compound; symmetry; case; method; unrelaxed E_sep (opening δ = 0.15 Å) [J/m²]; unrelaxed E_sep (opening δ = 0.3 Å) [J/m²]; unrelaxed E_sep (opening δ = 0.45 Å) [J/m²]; unrelaxed E_sep (opening δ = 0.6 Å) [J/m²]; unrelaxed E_sep (opening δ = 0.75 Å) [J/m²]; unrelaxed E_sep (opening δ = 0.8 Å) [J/m²]
P; Cmce; cleavage on the (001) plane, black-phosphorus-type structure, axes a < c < b, cut between atomic planes 0.76 Å apart; r²SCAN+rVV10; 0.032; 0.122; 0.258; 0.423; 0.600; 0.660